First-principles data

tetragonal AgLi₂F₆ (#136)
functional: DFT-PBEsol
formation energy: -1.82 eV/atom

4H-SiC
functional: DFT-PBEsol
formation energy: -0.27 eV/atom
experiment: formation enthalpy = -66.6 kJ/mol (4H)

rhombohedral GaScO₃ (#161)
functional: DFT-PBE
formation energy: -2.68 eV/atom

cubic Ca₄Cl₅F₃ (#215)
functional: DFT-r2SCAN
remark: doubtful: it includes the strain energy of another functional's geometry
formation energy: -3.08 eV/atom

Sn₂NBr, 2D sheet
functional: SevenNet-0 (machine-learned potential)
remark: doubtful: it relaxed to a cell whose proportions differ from the given one's by over 8%
formation energy: -0.17 eV/atom

Nb4P4SeS3 (C2)
functional: PET-MAD-S 1.6 (machine-learned potential)
formation energy: -0.93 eV/atom

trigonal BeGeAs₂ (#156)
functional: DFT-PBEsol
formation energy: -0.10 eV/atom

Al3Co (Pm-3m)
functional: DFT-PBEsol
formation energy: -0.22 eV/atom
experiment: Al3Co (phase not stated): formation enthalpy = -36.4 kcal/mol (298 K)

monoclinic Al₂AsP (#11)
functional: DFT-PBEsol
formation energy: -0.22 eV/atom

orthorhombic Mg₆SiGe₂ (#71)
functional: MS2
remark: doubtful: it includes the strain energy of another functional's geometry
formation energy: -0.23 eV/atom

orthorhombic VAsO₅ (#31), 2D sheet, 1 layer thick
functional: PBE+D3(BJ)
formation energy: -1.50 eV/atom

monoclinic Ta₂PdS₄Se₂ (#8)
functional: PET-MAD-S 1.6 (machine-learned potential)
remark: doubtful: it includes the strain energy of another functional's geometry
formation energy: -0.92 eV/atom

monoclinic TiSiN₂O (#8)
functional: SevenNet-0 (machine-learned potential)
formation energy: -1.75 eV/atom

GePb3C3Sn (P3m1)
functional: DFT-PBEsol
formation energy: 1.17 eV/atom

cubic CoAsS (#198)
functional: MS2
remark: doubtful: it includes the strain energy of another functional's geometry
formation energy: -0.60 eV/atom

orthorhombic Hg₂Cd₂S₃Se (#25)
functional: PBEsol+D3(BJ)
remark: doubtful: it includes the strain energy of another functional's geometry
formation energy: -0.39 eV/atom

Dy2TaNbO8 (P2)
functional: MACE-MPA-0 (machine-learned potential)
formation energy: -3.37 eV/atom

orthorhombic TiWSi₂ (#44)
functional: MACE-MPA-0 (machine-learned potential)
formation energy: -0.26 eV/atom

CuAg3I4 (P-43m)
functional: WC
formation energy: -0.34 eV/atom

rhombohedral WPBr (#160)
functional: PET-OMAD-S+D3(BJ) (machine-learned potential)
formation energy: -0.20 eV/atom

monoclinic CdZn₃Mg₂O₆ (#8)
functional: SevenNet-l3i5 (machine-learned potential)
formation energy: -1.75 eV/atom

rhombohedral SnPbSTe (#160)
functional: PET-OMat-S (machine-learned potential)
formation energy: -0.40 eV/atom

TaVO5 (P21/m)
functional: DFT-PBEsol
formation energy: -2.61 eV/atom

monoclinic Ge₃Si₃N₈ (#9)
functional: DFT-PBE
remark: doubtful
formation energy: -0.49 eV/atom